compound & symmetry & system & method & remark & result \\
\hline
atomic O adsorbed on Ru(10-15) precovered with 0.6 cymene per nm² & - & 1.69 nm² cell, cymene: p-cymene & optB88-vdW//rev-vdW-DF2 & the same calculation in rev-vdW-DF2 missed its lab check on clean surfaces; the search may have missed a lower arrangement of the layer & formation energy w.r.t. H$_{2}$O(g) + H$_{2}$(g) -0.88 eV \\
non-crystalline In–Ga–Zn oxide with [In]:[Ga]:[Zn] = 1:3:6 & - & Zn atom (bonded to 5 O; 3.48 Å from the defect) at interstitial H (charge +1; as a hydroxyl; nearest metals Ga at 2.5 Å, Zn at 2.6 Å, In at 3.0 Å, Zn at 3.0 Å and Zn at 3.1 Å) & DFT-r2SCAN & such values missed their lab check; a learned potential made the glass & QCC C_Q for Zn-67 18.6 MHz; quadrupolar asymmetry parameter η$_{Q}$ 0.40 \\
B3 AlSb & - & Cu substitutional on Al (CuAl) & DFT-HSE06 & spin-orbit coupling matters here, and is left out; less sure for a partly filled d or f shell; this method missed its lab check & trap level E$_{t}$ − E$_{v}$ (−/2−) 0.64 eV; trap depth E$_{c}$ − E$_{t}$ (−/2−) 1.11 eV \\
Ga-Zn-O in the amorphous phase (Ga:Zn at. ratio 1:1) & - & O atom (bonded to 1 Ga and 2 Zn; 3.02 Å from the defect) at an O vacancy holding one H (charge +1; as H on metal; the missing O was bonded to 2 Ga and 1 Zn; nearest metals Ga at 1.8 Å, Zn at 2.0 Å, Ga at 2.8 Å, Ga at 3.5 Å and Ga at 3.6 Å) & HSE06 on r2SCAN geometries & such values missed their lab check; a learned potential made the glass; the sign means little, as η is near 1 & C_Q (e²qQ/h) of ¹⁷O 5.05 MHz \\
inward migration of Cl at the NbSi$_{2}$(10-12) surface with Si termination & - & 1.0 Cl atoms/nm², from its most stable site on the surface to that up to 2.15 Å deep & BEEF-vdW on rescaled rev-vdW-DF2 geometries & not checked against measurements; a host atom moved far off its site; a lower route may have been missed & overall electronic energy barrier (w/o ZPVE) 6.96 eV \\
monoclinic YAl$_{3}$N$_{4}$ & Cm & Pb substitutional on Al (PbAl), an ordered alloy, on the 2a site with 4 N neighbours at a mean 1.96 Å, with the pure elements as reservoirs & rev-vdW-DF2 with HSE06 band edges & not checked against measurements & midgap formation energy 4.74 eV; stable charge state q at midgap E$_{F}$ 1 e \\
reaction MoH2Cp2* → MoH2(cyclo[CCHCHCHCH])(Cp)* + H* on Mo/N-terminated β-Mo2N(001) & - & - & harmonic transition-state theory on rev-vdW-DF2 & this method missed its lab check on barriers; an adsorbate's ring lies on the surface, and has nearly left its metal; it probably has a faster way to split & log10(k$_{f}$/s⁻¹) at 200 °C 8.7; log10(k$_{f}$/s⁻¹) at 300 °C 9.4; log10(k$_{f}$/s⁻¹) at 400 °C 9.9; log10 of the site-normalized backward rate constant in s⁻¹ at unit coverages, 300 °C 5.6 \\
near-interface Si dangling bond with two Si and one Ge back-bonds in the HfO$_{2}$/SiO$_{2}$/Si-strained Si$_{0.5}$Ge$_{0.5}$(001) stack & - & 0.6 Å into the Si0.5Ge0.5 from interface 4, the lower (001) face of Si0.5Ge0.5 against SiO2, total charge +1, reaction: Si-H + H in a bond of the channel → bare Si + H2 & HISS + transition-state theory with a kT/h prefactor & one path at one site in one model; the same calculation in HSE06 missed its lab check & log10(k$_{f}$/s⁻¹) with zero-point energy correction at 125 °C 3.0; log10(k$_{f}$/s⁻¹) with zero-point energy correction at 400 °C 7.3; log10 k$_{r}$ (s⁻¹, ZPE-corrected, T = 125 °C) 9.0; log10 k$_{r}$ (s⁻¹, ZPE-corrected, T = 400 °C) 10.8 \\
oxidative addition reaction RhH(CO)$_{3}$ + PH$_{3}$ → RhH$_{2}$(PH$_{2}$)(CO)$_{3}$ in the gas phase & - & - & CCSD(T)//ωB97X-D3(BJ) & the same calculation in ωB97M-V missed its lab check on transition metals' reaction enthalpies & enthalpy change from reactants to products at 298 K -23.6 kJ mol⁻¹ \\
reaction Rh(CH2CHCHCH2)(Cp)* → Rh(CH2CHCHCH)(Cp)* + H* on Rh(111) precovered with 7.6 CO per nm² & - & 1.57 nm² cell & optB88-vdW//rev-vdW-DF2 & the same calculation in rev-vdW-DF2 missed its lab check on clean surfaces' barriers; an adsorbate's ring lies on the surface, and has nearly left its metal; only an estimate, as no saddle converged & intrinsic activation energy of the surface step, from the adsorbed reactant 0.93 eV \\
clean Si(100)-p(2×2) buckled-dimer surface after addition of 6.8 HF per nm² & - & recoil ejection of F from the surface, kick along the outward normal to the F atom, which has 1 F-Si bond to the surface and is outermost, 1.18 nm² cell at 0 K, one trajectory after a recoil of 7.334 eV, the departing fragment being the kicked atoms with any ligands that hung on them, less any that have broken away & r2SCAN molecular dynamics & - & spin moment integrated in the departing fragment's atomic spheres at 6.5 fs 0.00 μB; spin moment integrated in the departing fragment's atomic spheres at 14.32 fs 0.00 μB; spin moment integrated in the departing fragment's atomic spheres at 23.31 fs 0.00 μB; spin moment integrated in the departing fragment's atomic spheres at 39.81 fs 0.00 μB \\
Zn interstitial near the amorphous HfO$_{2}$/amorphous In$_{3}$GaZn$_{2}$O$_{8}$ interface & - & 2.9 Å into the amorphous HfO2 from interface 2, bonded to 5 O at charge +2 & TASK & one site in one model; shallow levels aren't counted & Fermi-level-independent charge state in the band gap of amorphous In$_{3}$GaZn$_{2}$O$_{8}$ 2 e \\
reaction Al(CH3)2Cl* → Al(CH3)2* + Cl* on Al-terminated RuAl(100) precovered with 1.9 dmbd per nm² & - & 1.61 nm² cell, dmbd: 2,3-dimethylbutadiene & optB88-vdW//rev-vdW-DF2 & the same calculation in rev-vdW-DF2 missed its lab check on clean surfaces' barriers; the barrier may be too high, as the path starts above the reactants' lowest state; the saddle has no imaginary mode on a rigid slab; the clean surface's cell may differ in width & ΔE$_{a}$,app (covered − clean), with gas-phase reference states 0.32 eV \\
pristine β-Si$_{3}$N$_{4}$(0001) & - & O atom (in CHO; bonded to C, and to Si of the surface) of reacted HCOOH (split into OH (on Si) and CHO (on N and Si)), coverage 0.67 per nm² & r2SCAN ΔSCF on r2SCAN+rVV10 geometries & its lab check passed, but had no case like this; the surface is metastable, as it has a lower form; other products may be lower; less sure, as electrons probably drifted into a level that the hole pulls down & O 1s core ionization energy (relative to the vacuum level of the surface with no adsorbate, calibrated using one experimental peak) 539.07 eV \\
MgAl$_{2}$O$_{4}$ in non-crystalline form & - & reaction Mg-O + HF → Mg-F + H-O of one molecule with one Mg-O bond, at one 1.96 Å bond picked for a low transition state, with the attacked Mg bonded to 5 O, and the leaving O to 2 Al and 1 Mg at angles of 109° and 133° to the bond & transition-state theory on r2SCAN+rVV10 & not checked against measurements; a learned potential made the glass; other bonds change too; may be several orders of magnitude too high; the search is unsure in glasses with a metal; rough, as the saddle's unstable mode wasn't resolved; the attacked bond doesn't fully break; no tunnelling or back reaction & log10 per-bond rate (s⁻¹, equilibrated with 1 bar of gas, 25 °C) 9.1 \\
bare Pt(111) surface & - & Cl atom (in ClF; bonded to F, and to Pt of the surface) of reacted ClF3 (split into ClF (on Pt) and 2 × F (on Pt)), coverage 0.94 per nm² & PBEsol ΔSCF on r2SCAN+rVV10 geometries & not checked against measurements; other products may be lower & work-function-corrected Cl 2p3/2 binding energy shift vs. Cl with 3 bonded F neighbours in ClF$_{3}$ vapour (Φ of the adsorbate-free surface added) -7.26 eV \\